First-principles data

Task: estimate the PBEsol + harmonic transition-state theory on rescaled r2SCAN geometries and vibrations result for fluorine hopping between interstitial positions in rhodium metal (Fm-3m, no. 225) (P_HF = P_H<sub>2</sub> = 1 bar, hypothetical dilute solution with compound formation suppressed) (remark: not checked against measurements).
Answer: log10 of the permeability in atoms/(m s) (100 °C) -74.4, log10 of the permeability in atoms/(m s) (400 °C) -33.5 and log10 of the permeability in atoms/(m s) (800 °C) -14.4

Q: What does PBEsol + harmonic transition-state theory on rescaled r2SCAN geometries and vibrations give for fluorine hopping between interstitial positions in tantalum monocarbide (Fm-3m, no. 225) (at rest F takes a site of C and pushes that atom out, under 1 bar of F2, as if the solution stayed dilute and no compound formed) (remark: not checked against measurements; one saddle of the network is mostly a move of host atoms, with an assumed prefactor)?
A: The log10 of the permeability in atoms/(m s) (100 °C) is -39.2, the log10 of the permeability in atoms/(m s) (400 °C) is -13.8 and the log10 of the permeability in atoms/(m s) (800 °C) is -2.0.

Task: estimate the r2SCAN + harmonic transition-state theory result for oxygen hopping between interstitial positions in titanium diboride (P6/mmm, no. 191) (direction of maximum diffusivity, lying in (001), in 1 bar H<sub>2</sub>O + 1 bar H<sub>2</sub>, extrapolated from the dilute limit ignoring compound formation) (remark: not checked against measurements).
Answer: log10 of the permeability in atoms/(m s) (100 °C) -55.0, log10 of the permeability in atoms/(m s) (400 °C) -21.6 and log10 of the permeability in atoms/(m s) (800 °C) -6.0

Task: estimate the RPBE + harmonic transition-state theory on rescaled r2SCAN geometries and vibrations result for N migration by the interstitial mechanism in Ru (P63/mmc) (in the fastest direction, along [001], under 1 bar each of NH3 and H2, as if the solution stayed dilute and no compound formed) (remark: the same calculation in r2SCAN missed its lab check on diffusivities).
Answer: log10 of the permeability in atoms/(m s) (100 °C) -24.1, log10 of the permeability in atoms/(m s) (400 °C) -2.8 and log10 of the permeability in atoms/(m s) (800 °C) 7.2

Q: What does PBEsol + harmonic transition-state theory on rescaled r2SCAN geometries and vibrations give for B migration by the interstitial mechanism in RhSi (Pnma) (in the fastest direction, along [100], under 1 bar each of B2H6 and H2, as if the solution stayed dilute and no compound formed) (remark: not checked against measurements)?
A: The log10 of the permeability in atoms/(m s) (100 °C) is -3.5 and the log10 of the permeability in atoms/(m s) (400 °C) is 10.4.

Task: estimate the r2SCAN + harmonic transition-state theory result for F migration by the interstitial mechanism in Ta2N (P-31m) (in the fastest direction, within the (001) plane, under 1 bar of F2, as if the solution stayed dilute and no compound formed) (remark: not checked against measurements; reaching this path from the most stable site may cost more).
Answer: log10 of the permeability in atoms/(m s) (800 °C) 15.0

Q: What does r2SCAN+rVV10 + harmonic transition-state theory on rescaled r2SCAN geometries and vibrations give for B migration by the interstitial mechanism in Pt (Fm-3m) (under 1 bar each of B2H6 and H2, as if the solution stayed dilute and no compound formed) (remark: the same calculation in r2SCAN missed its lab check on diffusivities; run without spin, though r2SCAN would give the crystal moments; beyond the dilute limit, so only a formal value)?
A: The log10 of the permeability in atoms/(m s) (100 °C) is 16.9, the log10 of the permeability in atoms/(m s) (400 °C) is 21.8 and the log10 of the permeability in atoms/(m s) (800 °C) is 24.2.

Task: estimate the r2SCAN + harmonic transition-state theory result for F migration by the interstitial mechanism in Mo3Si (Pm-3n) (under 1 bar of F2, as if the solution stayed dilute and no compound formed) (remark: not checked against measurements).
Answer: log10 of the permeability in atoms/(m s) (100 °C) -14.1, log10 of the permeability in atoms/(m s) (400 °C) 0.2 and log10 of the permeability in atoms/(m s) (800 °C) 6.9

Task: estimate the RPBE + harmonic transition-state theory on rescaled r2SCAN geometries and vibrations result for phosphorus hopping between interstitial positions in copper (Fm-3m, no. 225) (P2 pressure of 1 bar, dilute limit assumed, compound phases excluded) (remark: not checked against measurements).
Answer: log10 of the permeability in atoms/(m s) (100 °C) -9.3, log10 of the permeability in atoms/(m s) (400 °C) 2.9 and log10 of the permeability in atoms/(m s) (800 °C) 8.7

Q: What does r2SCAN+rVV10 + harmonic transition-state theory on rescaled r2SCAN geometries and vibrations give for chlorine hopping between interstitial positions in IrAl (Pm-3m, no. 221) (P_HCl = P_H<sub>2</sub> = 1 bar, hypothetical dilute solution with compound formation suppressed) (remark: not checked against measurements; the real crystal is probably full of vacancies, unlike this ideal one; the small cell strains the interstitial, raising its energy; the small cell strains the saddle, raising its energy)?
A: The log10 of the permeability in atoms/(m s) (100 °C) is -118.5, the log10 of the permeability in atoms/(m s) (400 °C) is -58.0 and the log10 of the permeability in atoms/(m s) (800 °C) is -29.9.

Task: estimate the RPBE + harmonic transition-state theory on rescaled r2SCAN geometries and vibrations result for bromine hopping between interstitial positions in iridium (Fm-3m, no. 225) (P_HBr = P_H<sub>2</sub> = 1 bar, hypothetical dilute solution with compound formation suppressed) (remark: not checked against measurements; the small cell strains the interstitial, raising its energy; the small cell strains the saddle, raising its energy).
Answer: log10 of the permeability in atoms/(m s) (100 °C) -150.5, log10 of the permeability in atoms/(m s) (400 °C) -75.8 and log10 of the permeability in atoms/(m s) (800 °C) -41.0

Task: estimate the PBEsol + harmonic transition-state theory on rescaled r2SCAN geometries and vibrations result for boron hopping between interstitial positions in aluminum (Fm-3m, no. 225) (P_B<sub>2</sub>H<sub>6</sub> = P_H<sub>2</sub> = 1 bar, hypothetical dilute solution with compound formation suppressed) (remark: the same calculation in r2SCAN missed its lab check on diffusivities).
Answer: log10 of the permeability in atoms/(m s) (100 °C) -2.0 and log10 of the permeability in atoms/(m s) (400 °C) 11.5

Task: estimate the RPBE + harmonic transition-state theory on rescaled r2SCAN geometries and vibrations result for sulfur hopping between interstitial positions in ruthenium aluminide (Pm-3m, no. 221) (S<sub>2</sub> pressure of 1 bar, dilute limit assumed, compound phases excluded) (remark: not checked against measurements).
Answer: log10 of the permeability in atoms/(m s) (100 °C) -29.5, log10 of the permeability in atoms/(m s) (400 °C) -8.4 and log10 of the permeability in atoms/(m s) (800 °C) 1.4

Q: What does r2SCAN+rVV10 + harmonic transition-state theory on rescaled r2SCAN geometries and vibrations give for nitrogen hopping between interstitial positions in zirconium (P6<sub>3</sub>/mmc, no. 194) (fast-diffusion direction, little anisotropy, 1 bar N<sub>2</sub> atmosphere, dilute-limit model excluding compound formation) (remark: the same calculation in r2SCAN missed its lab check on diffusivities; beyond the dilute limit, so only a formal value)?
A: The log10 of the permeability in atoms/(m s) (100 °C) is 42.4, the log10 of the permeability in atoms/(m s) (400 °C) is 31.7 and the log10 of the permeability in atoms/(m s) (800 °C) is 26.7.

Q: What does PBEsol + harmonic transition-state theory on rescaled r2SCAN geometries and vibrations give for fluorine hopping between interstitial positions in tantalum disilicide (P6<sub>2</sub>22, no. 180) (along the fastest axis, almost isotropic, HF and H<sub>2</sub> partial pressures of 1 bar each, dilute-solution approximation, compound formation neglected) (remark: not checked against measurements)?
A: The log10 of the permeability in atoms/(m s) (100 °C) is -40.4, the log10 of the permeability in atoms/(m s) (400 °C) is -14.6 and the log10 of the permeability in atoms/(m s) (800 °C) is -2.5.

Task: estimate the RPBE + harmonic transition-state theory on rescaled r2SCAN geometries and vibrations result for Cl migration by the interstitial mechanism in Mo (Im-3m) (under 1 bar each of HCl and H2, as if the solution stayed dilute and no compound formed) (remark: not checked against measurements).
Answer: log10 of the permeability in atoms/(m s) (100 °C) -82.1, log10 of the permeability in atoms/(m s) (400 °C) -38.0 and log10 of the permeability in atoms/(m s) (800 °C) -17.4

Q: What does PBEsol + harmonic transition-state theory on rescaled r2SCAN geometries and vibrations give for phosphorus hopping between interstitial positions in scandium trialuminide (Pm-3m, no. 221) (P2 pressure of 1 bar, dilute limit assumed, compound phases excluded) (remark: not checked against measurements)?
A: The log10 of the permeability in atoms/(m s) (100 °C) is -15.2, the log10 of the permeability in atoms/(m s) (400 °C) is -0.5 and the log10 of the permeability in atoms/(m s) (800 °C) is 6.4.

Q: What does r2SCAN + harmonic transition-state theory give for N migration by the interstitial mechanism in NiAl (Pm-3m) (under 1 bar of N2, as if the solution stayed dilute and no compound formed) (remark: not checked against measurements)?
A: The log10 of the permeability in atoms/(m s) (100 °C) is -8.9, the log10 of the permeability in atoms/(m s) (400 °C) is 3.1 and the log10 of the permeability in atoms/(m s) (800 °C) is 8.8.

Task: estimate the RPBE + harmonic transition-state theory result for N migration by the interstitial mechanism in Ni (Fm-3m) (ferromagnetic, under 1 bar each of NH3 and H2, as if the solution stayed dilute and no compound formed) (remark: this method missed its lab check on diffusivities).
Answer: log10 of the permeability in atoms/(m s) (100 °C) -15.0, log10 of the permeability in atoms/(m s) (400 °C) 2.4 and log10 of the permeability in atoms/(m s) (800 °C) 10.6

Task: estimate the RPBE + harmonic transition-state theory on rescaled r2SCAN geometries and vibrations result for hydrogen hopping between interstitial positions in RuTi (Pm-3m, no. 221) (H<sub>2</sub> pressure of 1 bar, dilute-solution approximation, neglecting tunneling and compound formation) (remark: not checked against measurements).
Answer: log10 of the permeability in atoms/(m s) (100 °C) 6.2, log10 of the permeability in atoms/(m s) (400 °C) 12.1 and log10 of the permeability in atoms/(m s) (800 °C) 14.9

Q: What does r2SCAN + harmonic transition-state theory give for hydrogen hopping between interstitial positions in zirconium diboride (P6/mmm, no. 191) (tunneling neglected, fastest direction, which lies in the (001) plane, at 1 bar H<sub>2</sub>, assuming a dilute solution and no compound formation) (remark: not checked against measurements)?
A: The log10 of the permeability in atoms/(m s) (100 °C) is -8.1, the log10 of the permeability in atoms/(m s) (400 °C) is 3.9 and the log10 of the permeability in atoms/(m s) (800 °C) is 9.5.

Q: What does PBEsol + harmonic transition-state theory on rescaled r2SCAN geometries and vibrations give for F migration by the interstitial mechanism in RhAl (Pm-3m) (under 1 bar each of HF and H2, as if the solution stayed dilute and no compound formed) (remark: not checked against measurements)?
A: The log10 of the permeability in atoms/(m s) (100 °C) is -39.5, the log10 of the permeability in atoms/(m s) (400 °C) is -13.9 and the log10 of the permeability in atoms/(m s) (800 °C) is -2.0.

Task: estimate the PBEsol + harmonic transition-state theory on rescaled r2SCAN geometries and vibrations result for oxygen hopping between interstitial positions in cobalt aluminide (Pm-3m, no. 221) (O<sub>2</sub> pressure of 1 bar, dilute limit assumed, compound phases excluded) (remark: not checked against measurements; run without spin, though r2SCAN would give the crystal moments; the barrier differs much at the rougher settings that chose the path).
Answer: log10 of the permeability in atoms/(m s) (100 °C) 13.5, log10 of the permeability in atoms/(m s) (400 °C) 15.4 and log10 of the permeability in atoms/(m s) (800 °C) 16.3

Q: What does r2SCAN + harmonic transition-state theory give for oxygen hopping between interstitial positions in platinum dialuminide (Fm-3m, no. 225) (P_H<sub>2</sub>O = P_H<sub>2</sub> = 1 bar, hypothetical dilute solution with compound formation suppressed) (remark: not checked against measurements; a lower, broken-up form of the interstitial isn't counted)?
A: The log10 of the permeability in atoms/(m s) (100 °C) is 9.3, the log10 of the permeability in atoms/(m s) (400 °C) is 14.3 and the log10 of the permeability in atoms/(m s) (800 °C) is 16.8.